crystal; case; functional; remark; shortest Hf–O bond length [Å]; maximum bond distance r_max(Hf–O) [Å]; surface–adsorbate Hf–O bond length [Å]
HfO2(-111) (monoclinic, hydroxylated, 2.3 terminal OH nm⁻² + 2.3 bridging OH nm⁻²); "surface Hf atom (bonded to 6 O, and to O of the adsorbate; 1.6 Å below the adsorbate-free surface's top heavy atom) beside the adsorbed product of the step Ru(chd)(CO)3 → Ru(chd)(CO)2* + CO (chd = 1,3-cyclohexadiene), θ = 0.76 nm⁻²"; r2SCAN+rVV10; the product may have lower forms; 2.04; 2.23; 2.41